DFT results

reaction CH<sub>2</sub>CHCC* + O* → CHCHCC* + OH* on the Rh(100) surface | RPBE//rev-vdW-DF2 (remark: not checked against measurements) | reaction energy E<sub>rxn</sub>, non-interacting separate adsorbates -0.14 eV
the reaction cyclo[CH2CH2CH2CH2CH2CH2]* → cyclo[CH2CH2CH2CH2CH2CH]* + H* on Ir(100) | optB88-vdW//rev-vdW-DF2 (remark: not checked against measurements) | reaction energy E<sub>rxn</sub>, non-interacting separate adsorbates -0.23 eV
the reaction C2H6* → 2 CH3* on Al/Cu-terminated θ-CuAl2(101) | optB88-vdW//rev-vdW-DF2 (remark: not checked against measurements) | reaction energy E<sub>rxn</sub>, non-interacting separate adsorbates 0.00 eV
SiH<sub>3</sub>Cl(ads) → SiH<sub>3</sub>(ads) + Cl(ads) on Si-terminated NiSi<sub>2</sub>(111) at an Cl precoverage of 9.5 nm⁻², in-plane cell area 1.15 nm² | r2SCAN+rVV10//rev-vdW-DF2 (remark: not checked against measurements; the surface itself rearranges; the layer rearranges into a higher form than its reference, and a lower one may exist) | reaction energy E<sub>rxn</sub>, non-interacting separate adsorbates 1.32 eV
SiBr<sub>2</sub>Cl<sub>2</sub>* dissociation to SiBrCl<sub>2</sub>* and Br* on Mo/Si-terminated t-MoSi<sub>2</sub>(110) | RPBE//rev-vdW-DF2 (remark: not checked against measurements) | reaction energy E<sub>rxn</sub>, non-interacting separate adsorbates -0.54 eV
reaction of adsorbed Al(N(CH₃)₂)3 with adsorbed RuCl₄ to give adsorbed Al(N(CH₃)₂)3Cl and RuCl₃ on the Al/Ru-terminated (110) surface of RuAl | RPBE//rev-vdW-DF2 (remark: this method puts whole depositions too far uphill) | reaction energy E<sub>rxn</sub>, non-interacting separate adsorbates 0.87 eV
the reaction CH2C(CH2)NH* → CH2C(CH2)N* + H* on Hf/N-terminated HfN(100) | rev-vdW-DF2 (remark: not checked against measurements) | reaction energy E<sub>rxn</sub>, non-interacting separate adsorbates 0.21 eV
Al(CH<sub>3</sub>)<sub>3</sub>* → Al(CH<sub>3</sub>)<sub>2</sub>* + CH<sub>3</sub>* on Al-terminated Ni<sub>2</sub>Al<sub>3</sub>(10-11) | r2SCAN+rVV10//rev-vdW-DF2 (remark: this method puts whole depositions too far uphill) | reaction energy E<sub>rxn</sub>, non-interacting separate adsorbates -0.64 eV
the reaction MoO2Br2* + H* → MoO2Br* + HBr* on Si-terminated Mo5Si3(110) | RPBE//rev-vdW-DF2 (remark: this method puts whole depositions too far uphill) | reaction energy E<sub>rxn</sub>, non-interacting separate adsorbates 0.98 eV
the reaction SiH2I2* → SiH2I* + I* on Ni/Si-terminated NiSi(111) precovered with 8.6 CO per nm², 1.16 nm² cell | RPBE//rev-vdW-DF2 (remark: not checked against measurements; the surface itself rearranges; it may split as it lands; the layer rearranges into a higher form than its reference, and a lower one may exist) | reaction energy E<sub>rxn</sub>, non-interacting separate adsorbates 0.24 eV
elementary step HCOOH* → COOH* + H* over Mo(321) in the presence of 1.2 adsorbed PhEt molecules per nm², 1.67 nm² cell, PhEt: ethylbenzene | rev-vdW-DF2 (remark: not checked against measurements) | reaction energy E<sub>rxn</sub>, non-interacting separate adsorbates -0.62 eV
cleavage of CCCC(C)O* into CCCCC* and O* on Al/Cu-terminated η2-CuAl(001) (setting with b shortest and a longest) | RPBE//rev-vdW-DF2 (remark: not checked against measurements; the surface itself rearranges) | reaction energy E<sub>rxn</sub>, non-interacting separate adsorbates -0.92 eV